First-principles data

| Crystal | Space group | Case | Theory | Remark | Result |
|---|---|---|---|---|---|
| 4H-silicon carbide | - | complex formed by a Sc atom occupying a Si lattice site and a B atom occupying a Si lattice site, 4H host, defect of charge 0 at the Si site having 4 C atoms between 1.88 and 1.89 Å away | r²SCAN | - | Q_C (Bader, single atom at r = 1.4 Å from the defect centre) -1.97 e; Q_C (Bader, single atom at r = 2.2 Å from the defect centre) -2.60 e; Q_C (Bader, single atom at r = 2.3 Å from the defect centre) -2.60 e; mean Bader charge on 2 C atoms at 2.6 Å from the defect centre -2.60 e; Q_Si (Bader, single atom at r = 2.6 Å from the defect centre) 2.73 e; net Bader charge of one silicon atom located 2.7 Å from the center of the defect, for the lower-valued of 2 kinds of site there 2.64 e |
| hydroxylated monoclinic HfO2(-111) surface (2.3 terminal OH/nm², 2.3 bridging OH/nm²) | - | C atom (in C12H29N3Ta; bonded to 3 H and C; one of 7 alike) of the adsorbed product of the step O-H* + Ta(NtBu)(NEt2)3 → O-Ta(NtBu)(NEt2)2* + HNEt2, θ = 0.76 nm⁻² | r2SCAN on r2SCAN+rVV10 geometries | the product may have lower forms | atoms-in-molecules (AIM) charge on C in the ground state -0.01 e; Bader charge on C in the core-hole state, including the charge of the hole -1.10 e; increase in the adsorbate's Bader electron population with the core hole (an overestimate of the charge transfer) 0.11; range (max − min) of C 1s shifts over like atoms in the initial-state approximation 0.59 eV |
| Al(111) (clean surface) | - | C atom (bonded to 3 F and C; one of 2 alike) of intact adsorbed hexafluoroacetylacetone (enol), θ = 0.91 nm⁻² | r2SCAN on r2SCAN+rVV10 geometries | - | atoms-in-molecules (AIM) charge on C in the ground state 1.82 e; Bader charge on C in the core-hole state, including the charge of the hole 0.78 e; increase in the adsorbate's Bader electron population with the core hole (an overestimate of the charge transfer) 0.56; range (max − min) of C 1s shifts over like atoms in the initial-state approximation 0.22 eV |
| bare Si(100) p(2×2) surface with tilted dimers | - | C atom (in C8H21N2Si; bonded to 3 C and N; C-C 1.52 to 1.53 Å, C-N 1.53 Å) of reacted SiH2(NHtBu)2 (split into C8H21N2Si (on Si) and H (on Si)), θ = 0.42 nm⁻² | r2SCAN on r2SCAN+rVV10 geometries | other products may be lower | atoms-in-molecules (AIM) charge on C in the ground state 0.31 e; Bader charge on C in the core-hole state, including the charge of the hole -0.76 e; increase in the adsorbate's Bader electron population with the core hole (an overestimate of the charge transfer) 0.34 |
| bare Ge(100), with buckled dimers (p(2×2)) | - | C atom (bonded to O and 2 C, and to Ge of the surface) of intact adsorbed hexafluoroacetylacetone (enol), coverage 0.78 per nm² | r2SCAN on r2SCAN+rVV10 geometries | - | atoms-in-molecules (AIM) charge on C in the ground state 0.33 e; Bader charge on C in the core-hole state, including the charge of the hole -0.57 e; increase in the adsorbate's Bader electron population with the core hole (an overestimate of the charge transfer) 0.49 |
| bare cubic TaN(100), distorted | - | C atom (bonded to 3 H and C; one of 8 alike) of intact adsorbed Ti(OiPr)4, coverage 0.65 per nm² | r2SCAN on r2SCAN+rVV10 geometries | the thin slab distorts; the surface is metastable, as it has a lower form | atoms-in-molecules (AIM) charge on C in the ground state 0.08 e; range (max − min) of C 1s shifts over like atoms in the initial-state approximation 0.42 eV |
| Ru(0001) with one fcc-bound H atom per top-layer Ru atom | - | C atom (bonded to 2 F, and to 2 Ru of the surface) of intact adsorbed CF2, θ = 0.99 nm⁻² | r2SCAN on r2SCAN+rVV10 geometries | at best metastable, as a reacted form is lower; a bond of the surface opens | atoms-in-molecules (AIM) charge on C in the ground state 0.96 e; Bader charge on C in the core-hole state, including the charge of the hole 0.30 e; increase in the adsorbate's Bader electron population with the core hole (an overestimate of the charge transfer) 1.06 |
| Rh(111) (clean surface) | - | C atom (in C5H4; bonded to H and 2 C, and to Rh of the surface; one of 4 alike) of the adsorbed product of the step C5H5* → C5H4* + H* (earlier: Cp is adsorbed alone), θ = 1.01 nm⁻² | r2SCAN on r2SCAN+rVV10 geometries | the product may have lower forms | atoms-in-molecules (AIM) charge on C in the ground state -0.09 e; Bader charge on C in the core-hole state, including the charge of the hole -1.13 e; increase in the adsorbate's Bader electron population with the core hole (an overestimate of the charge transfer) 0.89; range (max − min) of C 1s shifts over like atoms in the initial-state approximation 0.27 eV |
| amorphous Si3N4 with 4.3 NH2 and 4.3 NH per nm² | - | C atom (in a molecule with no bond to the surface; bonded to 2 O and C) of intact adsorbed acetic acid, coverage 0.86 per nm² | r2SCAN on r2SCAN+rVV10 geometries | one small patch, and a learned potential made the glass; the surface is metastable, as it has a lower form | atoms-in-molecules (AIM) charge on C in the ground state 1.63 e |
| hydroxylated α-Al2O3(0001), with 15.3 bridging OH per nm² | - | C atom (in C4H10O2Sb; bonded to 3 H and C; one of 2 alike) of the adsorbed product of the step O-H* + Sb(OEt)3 → O-Sb(OEt)2* + EtOH, coverage 0.73 per nm² | r2SCAN on r2SCAN+rVV10 geometries | the product may have lower forms | atoms-in-molecules (AIM) charge on C in the ground state -0.02 e; range (max − min) of C 1s shifts over like atoms in the initial-state approximation 0.06 eV |
| TiN(111) with a complete O monolayer at the would-be N positions and 1/3 ML of H bound to O | - | C atom (in C2H6Al; bonded to 3 H and Al; C-Al 1.95 Å) of the adsorbed product of the step O-H* + AlMe3 → O-AlMe2* + CH4, θ = 1.08 nm⁻² | r2SCAN on r2SCAN+rVV10 geometries | an idealized termination; the product may have lower forms | atoms-in-molecules (AIM) charge on C in the ground state -0.71 e |
| bare Cu(111) | - | C atom (bonded to 3 H and Al) of intact adsorbed AlMe, coverage 1.14 per nm² | r2SCAN on r2SCAN+rVV10 geometries | the hole is probably overscreened in this small cell | Bader charge on C in the core-hole state, including the charge of the hole -1.39 e; increase in the adsorbate's Bader electron population with the core hole (an overestimate of the charge transfer) 0.78 |
| monoclinic ZrO2 | P21/c | C on O's site next to Nb on Zr's site, charge -1, on the O site with 4 Zr at 2.15 to 2.27 Å, atom: C with 1 Nb at 1.93 Å and 3 Zr at 2.20 to 2.28 Å, part of the defect | r²SCAN | - | QTAIM atomic charge of C in the ground state -1.60 e |
| clean anatase-TiO2(101) slab | - | C atom (bonded to 2 O and C) of intact adsorbed CF3COOH, θ = 0.86 nm⁻² | r2SCAN on r2SCAN+rVV10 geometries | - | atoms-in-molecules (AIM) charge on C in the ground state 1.77 e |
| bare Ir(111) | - | C atom (bonded to H and 2 C, and to Ir of the surface; C-C 1.45 to 1.50 Å, C-surface Ir 2.18 Å) of intact adsorbed Ir(acac)3, coverage 0.63 per nm² | r2SCAN on r2SCAN+rVV10 geometries | - | atoms-in-molecules (AIM) charge on C in the ground state -0.11 e; Bader charge on C in the core-hole state, including the charge of the hole -1.09 e; increase in the adsorbate's Bader electron population with the core hole (an overestimate of the charge transfer) 0.83 |
| amorphous SiO2 slab with 2.1 –OSiMe3/nm² and 2.1 OH/nm² on its surface | - | C atom (in C4H8O; bonded to 2 H and 2 C; one of 2 alike) of reacted butanal (turned into C5H11O (with CH3 from the slab, on Si)), θ = 0.69 nm⁻² | r2SCAN on r2SCAN+rVV10 geometries | one small patch, and a learned potential made the glass; the surface is metastable, as it has a lower form; other products may be lower | atoms-in-molecules (AIM) charge on C in the ground state 0.00 e; Bader charge on C in the core-hole state, including the charge of the hole -1.07 e; increase in the adsorbate's Bader electron population with the core hole (an overestimate of the charge transfer) 0.23; range (max − min) of C 1s shifts over like atoms in the initial-state approximation 0.19 eV |
| p(2×2) asymmetric-dimer phase of clean Si0.5Ge0.5(100) | - | C atom (in C8H13Pt; bonded to 3 H and C) of reacted Pt(MeCp)Me3 (split into C8H13Pt (on Ge and Si) and CH3 (on Si)), θ = 0.82 nm⁻² | r2SCAN on r2SCAN+rVV10 geometries | one random arrangement of the alloy; other products may be lower | atoms-in-molecules (AIM) charge on C in the ground state -0.05 e; Bader charge on C in the core-hole state, including the charge of the hole -1.16 e; increase in the adsorbate's Bader electron population with the core hole (an overestimate of the charge transfer) 0.28 |
| fluorinated wurtzite ZnO(10-10) (F coverage 11.9 nm⁻²) | - | C atom (bonded to 3 H and C; one of 2 alike) of intact adsorbed iPrOH, θ = 0.75 nm⁻² | r2SCAN on r2SCAN+rVV10 geometries | the surface is metastable, as it has a lower form; a bond of the surface opens | atoms-in-molecules (AIM) charge on C in the ground state 0.04 e; Bader charge on C in the core-hole state, including the charge of the hole -1.12 e; increase in the adsorbate's Bader electron population with the core hole (an overestimate of the charge transfer) 0.08; range (max − min) of C 1s shifts over like atoms in the initial-state approximation 0.27 eV |
| Hf (hafnium) | P63/mmc | interstitial C, most favorable position, C 6-fold coordinated by Hf | r²SCAN | - | C Bader charge -2.22 e; Bader atomic volume of carbon 13.0 Å3 |
| Co(0001) (clean surface) | - | C atom (bonded to H and 2 C; one of 2 alike) of intact adsorbed CoCp2, θ = 1.19 nm⁻² | r2SCAN on r2SCAN+rVV10 geometries | partly dissociated, with a bond stretched by over 18%; at best metastable, as a reacted form is lower | atoms-in-molecules (AIM) charge on C in the ground state -0.08 e; Bader charge on C in the core-hole state, including the charge of the hole -1.25 e; increase in the adsorbate's Bader electron population with the core hole (an overestimate of the charge transfer) 0.80 |
| clean MgO(100) | - | C atom (bonded to 3 H and C; one of 8 alike) of intact adsorbed Ti(OiPr)4, θ = 0.57 nm⁻² | r2SCAN on r2SCAN+rVV10 geometries | - | atoms-in-molecules (AIM) charge on C in the ground state 0.09 e; Bader charge on C in the core-hole state, including the charge of the hole -1.11 e; increase in the adsorbate's Bader electron population with the core hole (an overestimate of the charge transfer) 0.13; range (max − min) of C 1s shifts over like atoms in the initial-state approximation 0.21 eV |
| hydroxylated cubic bixbyite In2O3(111) (3.4 bridging OH/nm²) | - | C atom (in C5H7O2; bonded to H and 2 C) of reacted acetylacetone (enol) (split into C5H7O2 (on In) and H (on O)), θ = 0.56 nm⁻² | r2SCAN on r2SCAN+rVV10 geometries | other products may be lower | atoms-in-molecules (AIM) charge on C in the ground state 0.03 e; Bader charge on C in the core-hole state, including the charge of the hole -1.26 e; increase in the adsorbate's Bader electron population with the core hole (an overestimate of the charge transfer) 0.17 |
| Pd(111) (clean surface) | - | C atom (bonded to 3 C, and to Pd of the surface) of intact adsorbed Ru(EtCp)2, θ = 0.95 nm⁻² | r2SCAN on r2SCAN+rVV10 geometries | partly dissociated, with a bond stretched by over 18% | atoms-in-molecules (AIM) charge on C in the ground state -0.06 e; Bader charge on C in the core-hole state, including the charge of the hole -1.09 e; increase in the adsorbate's Bader electron population with the core hole (an overestimate of the charge transfer) 0.97 |
| Ta4N3 | I4/mmm | interstitial C diffusion, on the way C takes a site of N and pushes that atom out, at the highest saddle for diffusion within the (001) plane, C next to 5 Ta, host N displaced off the lattice sites | r²SCAN | - | C Bader charge -1.58 e; Bader atomic volume of carbon 10.3 Å3 |
| bare Mo(110) | - | C atom (in C10H24N3W; bonded to N and 3 C; one of 2 alike) of reacted W(NtBu)2(NMe2)2 (split into C10H24N3W (on Mo) and C2H6N (on Mo)), coverage 0.65 per nm² | r2SCAN on r2SCAN+rVV10 geometries | other products may be lower | atoms-in-molecules (AIM) charge on C in the ground state 0.37 e; Bader charge on C in the core-hole state, including the charge of the hole -0.70 e; increase in the adsorbate's Bader electron population with the core hole (an overestimate of the charge transfer) 0.66; range (max − min) of C 1s shifts over like atoms in the initial-state approximation 0.09 eV |